Sc3ReSi3 (P2_1/c, #14) was studied in r²SCAN, where its formation energy per atom equals -0.79 eV per atom.
Within r²SCAN, Zr7Ir2Te2 (Imm2, #44) is found to have a formation energy per atom of -0.79 eV per atom.
Within r2SCAN+rVV10, Ce5Sn3 (I4/mcm, #140) is found to have a formation energy per atom of -0.73 eV per atom.
NiCu3Al6 (P3m1) was studied in r²SCAN, where its formation energy per atom equals -0.33 eV per atom.
Within r²SCAN, HfCr2 (Fd-3m, #227) is found to have a formation energy per atom of 0.09 eV per atom.
Within r2SCAN+rVV10, TaNbSe (P4/nmm, #129) is found to have a formation energy per atom of -0.62 eV per atom.
Gd2RuCd (Fm-3m, #225) was studied in r²SCAN, where its formation energy per atom equals -0.25 eV per atom.
Within r²SCAN, V6GaSn (Pm-3, #200) is found to have a formation energy per atom of -0.18 eV per atom.